Simulation summary

Sr3Al2NbO9 (P-3m1), (01-11)-oriented surface, Sr3O3 termination above Al2NbO6 and, on the other side, Al2NbO6 termination above Sr3O3 by DFT (r2SCAN) → mean surface energy 1.29 J/m², mean tensile surface stress averaged over directions 3.1 N/m